DFT results

## ε-FeSi (P213), As substituting for Si, 1 in 16
GGA-PBEsol results
net spin moment of the cell: 1 μB
largest spin moment on one atom: 0.141 μB

## B2 rhodium aluminide, (110) slab, film thickness 12.7 Å
GGA-PBE results
density of states within about 0.2 eV of the Fermi level: 0.325 states/eV per atom

## In2AlGaP4 (Cm), (010) surface, 6.1 Å film
SevenNet-l3i5 (machine-learned potential) results
surface energy: 0.70 J/m2

## YHo<sub>3</sub>N<sub>4</sub> (Pm-3m, #221)
GGA-PBE results
magnetic moment: 1.50 μB/atom

## Sr2F3Cl (R3m), (11-20) surface, 8.3 Å film
GGA-PBE results
surface energy: 0.42 J/m2

## ordered K<sub>0.75</sub>Na<sub>0.25</sub>InTe<sub>2</sub> (P422, #89)
PBEsol+D3(BJ) results
hole mass (harmonic mean over directions): 0.575 m_e

## HfSSe (P3m1, #156), atomically thin sheet, 1 ML
PBE+D3(BJ) results
ionization potential: 5.73 eV

## TaWS2Te2 (Cm), sheet, 2 layers
LDA results
remark: doubtful
work function: 5.76 eV

## ordered Li<sub>2</sub>MgSi<sub>0.5</sub>Sn<sub>0.5</sub> (Cmm2, #35), neutral Mg-on-Li antisite (site 1 of 5), 32 atoms per supercell, pure elements as reference
PBE+D3(BJ) results
remark: doubtful: it includes the strain energy of another functional's geometry
formation energy: 0.92 eV

## ordered TaAs<sub>0.5</sub>P<sub>0.5</sub> (Imm2, #44), (100) slab, film thickness 10.1 Å
GGA-PBE results
remark: doubtful: it includes the strain energy of another functional's geometry
surface energy: 2.36 J/m2

## hexagonal trinickel nitride, neutral N self-interstitial, nickel-rich, 24 atoms/cell
MACE-MPA-0 (machine-learned potential) results
formation energy: 2.68 eV

## PtPdGeSi (P2<sub>1</sub>/m, #11)
PET-MAD-S 1.6 (machine-learned potential) results
bulk modulus: 140 GPa

## Sc<sub>2</sub>Ge<sub>2</sub>Se<sub>2</sub>S<sub>3</sub> (P3m1, #156)
LDA results
electron effective mass: 0.34 m_e

## NaSbTe<sub>2</sub> (R-3m, #166), neutral Te-on-Na antisite, 28 atoms per supercell, pure elements as reference
GGA-PBEsol results
formation energy: 1.87 eV

## Zn2GaAl3O8 (R-3m)
SevenNet-0 (machine-learned potential) results
shear modulus (Hill average): 82.77 GPa
Young's modulus (Hill average): 215.6 GPa
elastic constant C11: 314.3 GPa
elastic constant C12: 123.6 GPa
elastic constant C13: 105.6 GPa
elastic constant C33: 338.9 GPa

## Co3RuSi8 (Pm-3m)
AM05 results
density of states within about 0.4 eV of the Fermi level: 0.410 states/eV per atom

## K2TaNbO6 (P4/mmm), neutral O vacancy (next to 2 Ta), 30-atom cell, from the pure elements
MACE-MPA-0 (machine-learned potential) results
formation energy: 5.10 eV

## TiSi2-type titanium digermanide
rev-vdW-DF2 results
density of states within about 0.2 eV of the Fermi level: 0.373 states/eV per atom

## ordered Sn<sub>0.5</sub>Ge<sub>0.5</sub>SSe (C2/m, #12)
LDA results
remark: doubtful: the gap is so narrow that the bands may be crossed or inverted
theoretical smallest direct gap: 0.397 eV

## LiLu<sub>2</sub>Pt (Fm-3m, #225), (110) slab, film thickness 7.2 Å
r²SCAN results
density of states within about 0.2 eV of the Fermi level: 0.880 states/eV per atom

## Ca<sub>4</sub>Cl<sub>5</sub>F<sub>3</sub> (P-43m, #215)
WC results
remark: doubtful: the cell and its end members may not have kept one structure
energy of mixing from CaF2 and CaCl2 in the Fm-3m structure: 178.8 meV/atom

## TiGe2O6 (C2), (001) surface, 5.8 Å film
LAK results
electron affinity: 4.32 eV

## 6H-carborundum (P6<sub>3</sub>mc, #186), neutral Si self-interstitial, carbon-rich, 48 atoms/cell
GGA-PBE results
formation energy: 9.69 eV

## ordered Ba<sub>0.5</sub>Sr<sub>0.5</sub>Hf<sub>0.5</sub>Ti<sub>0.5</sub>O<sub>3</sub> (Pmmm, #47)
B3LYP results
theoretical band gap: 4.09 eV

## rock salt tin(II) selenide, (001) slab, film thickness 11.9 Å
MS2 results
surface energy: 0.17 J/m2

## GaVS<sub>4</sub> (Cmcm, #63), (110) slab, film thickness 16.9 Å
HSE results
electron affinity: 3.43 eV

## ordered Ge<sub>0.5</sub>Si<sub>2</sub>Sn<sub>0.5</sub>C<sub>2</sub> (P3m1, #156), neutral Si vacancy (site 1 of 4), 30 atoms per supercell, pure elements as reference
GGA-PBE results
formation energy: -1.65 eV

## ordered In<sub>0.375</sub>Ga<sub>0.625</sub>P<sub>0.75</sub>As<sub>0.125</sub>Sb<sub>0.125</sub> (Cm, #8)
MS2 results
remark: doubtful: it includes the strain energy of another functional's geometry
formation energy: -0.26 eV/atom

## Li2PtSb (F-43m), (110) surface, 13.5 Å film
GGA-PBEsol results
remark: doubtful: it includes the strain energy of another functional's geometry
surface energy: 0.85 J/m2

## NdMn<sub>6</sub>Ge<sub>6</sub> (P6/mmm, #191)
GGA-PBE results
lattice constant a: 5.194 Å
lattice constant c: 8.192 Å
density: 7.893 g/cm³
mean distance to the nearest neighbour: 2.552 Å
mean distance from Ge to its 6 nearest neighbours: 2.585 Å

## Ag2NiSn, (100) film, about 9 Å thick (on the ordered crystal's own axes), with Au for the outermost Ni
GGA-PBEsol results
density of states within about 0.2 eV of the Fermi level: 0.435 states/eV per atom

## HfCoNiSi<sub>2</sub> (I-4m2, #119)
GGA-PBE results
volume: 13.6 Å³/atom